Calculated properties

amorphous InGaZnO4 (cooled at 270 K/ps), O atom (neighbours Zn at 1.90 Å (which has 4 O), Zn at 1.97 Å (4 O), Zn at 2.01 Å (4 O), In at 2.27 Å (6 O)), defect-free, quenched sample 3, 1 eV broadening, energy scale calibrated to ZnO's measured peak | r2SCAN with half a core hole (remark: such values missed their lab check; a learned potential made the glass) | O K-edge onset energy (σ = 0.25 Mb) 532.08 eV | center of mass of the O K-edge XAS spectrum between 528 and 548 eV 538.66 eV | O K-edge XANES peak energy (peak 1 of 3) 535.7 eV | O K-edge photoabsorption peak location (no. 2 of 3) 538.7 eV | O K-edge XANES peak position (peak 3 of 3) 544.0 eV
rhombohedral Pb2ZrTiO6 (space group R3m, #160), Mo interstitial (Mo_{i}) | DFT-r2SCAN (remark: this charge state isn't settled) | Mo–O nearest-neighbour bond length for charge +6 1.85 Å | Mo–O nearest-neighbour bond length for charge +5 1.90 Å | Mo–O nearest-neighbour bond length for charge +4 1.96 Å | Mo–O nearest-neighbour bond length for charge +3 2.05 Å | Mo–O nearest-neighbour bond length for charge +2 2.08 Å | Mo–O nearest-neighbour bond length for charge +1 2.13 Å
breaking of the Ge-S bond in a cluster model of GeS2, GeH2(OH)-SGeH3, on reaction with HCl in the aqueous phase, 3 extra explicit H2O, [preassociated etchant] = 1 M, direct route, no adduct | ωB97M-V/C-PCM//B3LYP-D4 (remark: this method missed its lab check; the change with temperature is unreliable) | log10 k (Eyring, per bond, k in s⁻¹, 80 °C, 1 M preassociated etchant) 2.5
an interstitial N2 molecule in amorphous In-Ga-Zn oxide (In:Ga:Zn = 2:1:3), at a site beside a void where it rests at charge 0 as an N2 molecule, with N bonded to no metal, and N bonded to Zn at 2.48 Å, Fermi level at the conduction band minimum, against N2 gas | HISS (remark: a learned potential made the glass; not checked against measurements; without dispersion; one site in one model) | defect formation energy E^f[X^q] for q = 0 2.04 eV
clean Si(100)-p(2×2) with buckled dimers vs. amorphous HfO2 with 6.7 OH/nm², initial uptake of (tert-butyl)phosphine with no inhibitor, precursor partial pressure 10 Pa | transition-state theory on r2SCAN+rVV10 (no better than guessing on published processes) (remark: this method missed its lab check on sticking probabilities; first steps on ideal surfaces, not a film's selectivity; one patch of a glass that a learned potential made; the limits are for a further step that takes 1 s or no time; this approach missed its lab check on selectivity; uptake on bare Si may be too low) | lower-limit uptake-rate ratio of bare silicon to HfO2 at 400 °C (log10 scale) 4.8 | lower-limit uptake-rate ratio of bare silicon to HfO2 at 500 °C (log10 scale) 2.7 | lower-limit uptake-rate ratio of bare silicon to HfO2 at 600 °C (log10 scale) 1.7 | upper-bound log10 relative uptake rate on clean, unpassivated Si with respect to HfO2 at 400 °C 14.0 | upper-bound log10 relative uptake rate on clean, unpassivated Si with respect to HfO2 at 500 °C 13.3 | upper-bound log10 relative uptake rate on clean, unpassivated Si with respect to HfO2 at 600 °C 12.3
reaction of adsorbed Mo(NH)Br4 with adsorbed H to produce adsorbed Mo(NH)Br3 and HBr on the Mo/N-terminated (001) surface of β-Mo2N | rev-vdW-DF2 (remark: this method puts whole depositions too far uphill; the program warned about an electronic state) | reaction energy relative to isolated adsorbed species, without coadsorbate interactions 1.31 eV
N2H4(ads) → NH2NH(ads) + H(ads) on Rh(111) at a NH precoverage of 4.0 nm⁻², A = 1.01 nm² | harmonic transition-state theory on RPBE//rev-vdW-DF2 | log10 of the forward rate constant in s⁻¹ at 200 °C 2.6 | log10 of the forward rate constant in s⁻¹ at 300 °C 4.3 | log10 of the forward rate constant in s⁻¹ at 400 °C 5.4 | log10 of the backward rate constant in site⁻¹ s⁻¹ at 300 °C and unit coverages 4.9
amorphous SiO2 with 4.1 OH per nm², inhibitor layer of butylphosphonic acid (bound by BuPO3H2 + OH* → PC4H10O3* + H2O), 1.45 nm² cell | ωB97M-V//r2SCAN+rVV10 (remark: r2SCAN+rVV10 missed its lab check on layers' densities and losses; one patch of a glass that a learned potential made; the reference surface relaxed to a lower form; the slab has a lower form) | number of molecules per unit area at saturation (until sites run out or further molecules gain over 0.6 eV less than the first) 3.4 molecules per nm²
cubic RuAl (space group Pm-3m, #221), Ir incorporated on the Al sublattice (Ir_{Al}) | DFT-r2SCAN (remark: it's magnetic in only some functionals) | relaxation volume in a 216-site supercell 2.9 Å³ | d_min(defect–Ru) 2.60 Å | Bader charge on the Ir point-defect atom -0.49 e | local magnetic moment of the Ir defect atom, positive when parallel to the cell's total moment 0.91 μ_B
CH3CH2CH2C* → CH3CH2CHC* + H* on Ru(0001) | RPBE//rev-vdW-DF2 | intrinsic activation energy of the surface step, from the adsorbed reactant 0.43 eV
orthorhombic Ca2Ag7 (space group Cmcm, #63), r²SCAN geometry, b < a < c setting | r2SCAN + SOC + Boltzmann transport with a constant mean free path (remark: the same calculation in r2SCAN missed its lab check) | ordinary low-field Hall coefficient RH for B ∥ a at 295 K (negative for electrons) 4.69 ×10⁻¹⁰ m³/C | ordinary low-field Hall coefficient RH for B ∥ b at 295 K (negative for electrons) 2.02 ×10⁻¹⁰ m³/C | ordinary weak-field Hall coefficient at 295 K with the field along the c axis (negative for electron-like carriers) 4.54 ×10⁻¹⁰ m³/C | ordinary Hall coefficient R0 in the weak-field limit at 295 K, averaged over directions (negative for electron-like carriers) 3.75 ×10⁻¹⁰ m³/C
beta-Ga2O3 (space group C2/m, #12), O–O complex (O_{i}–O_{i}), most stable configuration of each charge state | DD-r2SCAN (remark: not checked against measurements) | relaxation volume in charge state +2 with the Fermi level at the valence band maximum 15.0 Å³ | trace of the relaxation volume tensor for q = +2, EF at the CBM 29.3 Å³ | gradient of formation energy against tensile biaxial strain, (001) plane, charge +2, p-type limit (EF at VBM) -196 meV/% | strain derivative of the defect formation energy under uniaxial tension along [100], charge state +2, Fermi level at the VBM 2 meV/%